First-principles data

Ti10Mo6N15 in Im-3m, cubic / r2SCAN meta-GGA / E_form: -1.39 eV/atom
Cu3TaTeSeS2 in Cm, monoclinic / HSEsol / average volume per atom: 22.3 Å³/atom
ScO in Fm-3m / r2SCAN meta-GGA / E_form: -3.12 eV/atom
karrooite (MgTi2O5) in Cmcm / r2SCAN meta-GGA / E_ST (electron): 0.24 eV / separation between the self-trapped electron level and the bottom of the conduction band: 0.90 eV / energy gain from electron self-localization on a metal or metalloid atom: 0.24 eV
TaSn2 in Fddd, orthorhombic, (011) surface / r2SCAN meta-GGA / surface energy γ: 1.15 J m⁻²
Ba2Y3Te6 in C2/m, monoclinic, (10-1) surface / r²SCAN+rVV10 / surface energy γ: 0.46 J m⁻²
sodium strontium orthoborate in P21/c, monoclinic, (001) surface / r2SCAN meta-GGA / IP: 4.24 eV
CsTi24Ta6Ga9C18O6 in P-62m, hexagonal / r2SCAN meta-GGA / magnetic moment per atom: 0.00 μB/atom
NaInTe2 in I-42d, tetragonal / HSE06+D3 / magnetic moment per atom: 0.00 μB/atom
Hg2OCl in P-1, triclinic / r²SCAN+rVV10 / bulk modulus: 32 GPa
MgPt4Sn7 in P-43m, cubic, (111) surface, slab: large / BEEF-vdW, on RPBE's structures / O adsorption energy (BEEF-vdW): 0.40 eV / BEEF-vdW adsorption energy of CO: -0.58 eV / ΔΔE_ads(O − CO) from DFT with BEEF-vdW: 0.98 eV
Sr2Nb2O7 in Fd-3m / DFT (PBEsol) / crystallographic density D_x: 5.26 g cm⁻³ / formation energy with respect to competing phases: 71 meV per atom; vs experiment: Sr2Nb2O7 (Cmc21): density 5.206 g/cm³ (from XRD lattice parameters)
CsHfZrTi4GaSi9Te2 in Pmm2 / r²SCAN+rVV10 / shear modulus: 73 GPa / E: 176 GPa
V13S16 in P-1, triclinic / r2SCAN meta-GGA / E_form: -1.30 eV/atom
Cu7Si2 in C2/c / r2SCAN meta-GGA / crystallographic density D_x: 7.96 g cm⁻³ / formation energy with respect to competing phases: 40 meV per atom / E_coh: 4.10 eV/atom / density of states at the Fermi energy: 0.28 per eV per atom
W2Te2SeS in P-1 / r²SCAN+rVV10 / crystallographic density D_x: 8.93 g cm⁻³ / formation energy with respect to competing phases: 111 meV per atom / E_coh: 4.93 eV/atom / density of states at the Fermi energy: 0.03 per eV per atom